Computed values

## beta1-Mg3In, (0001) face
r²SCAN results
remark: on (0001), O next to Mg, H to In
kinetic barrier to dissociation of surface-bound H2O with the r2SCAN meta-GGA: 0.53 eV
dissociative adsorption barrier of gas-phase H2O (r2SCAN): 0.04 eV
r2SCAN saddle-point energy for H2O dissociation: 0.042 eV

## Ga4Sb3As (space group I-42m), interstitial O
r2SCAN+rVV10, against HSE06's band edges results
energy of the defect's acceptor level (E_VBM = 0): 0.73 eV
depth ΔE of the deepest defect level from the closer of Ec and Ev: 0.14 eV

## Na2HfSi2O7 (space group P-1, #2)
HSE results
computed band gap: 6.63 eV

## Rb2HgSnSe4 (space group I-42m, #121)
r2SCAN+rVV10 results
modulus of rigidity (G): 14 GPa
E-modulus: 35 GPa

## Ti6ON2 (space group P4_2/mnm, #136)
r2SCAN+rVV10 results
D_calc: 5.02 g/cm3
decomposition energy ΔEd (compound minus competing phases): 11 meV/atom
cohesive energy (E_coh): 6.33 eV atom⁻¹
DOS(EF): 0.41 per eV per atom

## CuInAl4S8 (space group F-43m, #216)
TASK results
computed band gap: 1.27 eV

## Mg4Nb2O9 (space group P-3c1)
HSE results
computed band gap: 4.99 eV

## La2Cu2Ag (space group Cmmm, #65)
DFT-LDA results
formation energy per atom: -0.19 eV atom⁻¹

## PrEu (space group P-6m2, #187), (20-23) face
r²SCAN results
E_surf: 0.70 J/m²

## ordered Ge0.75Si0.25O2 (space group P3_221, #154)
HSE results
computed band gap: 5.85 eV

## Ta3GaC (space group Cmcm, #63), temperature: 1600
PET-MAD, by classical dynamics at 300 K results
coefficient of linear thermal expansion (CLTE) at 300 K from MD simulations using a universal machine-learning potential: 7.2 10⁻⁶/K

## Pb2Bi2Po2S3 (space group P-3m1, #164)
optB86b-vdW results
magnetic moment: 0.00 Bohr magnetons per atom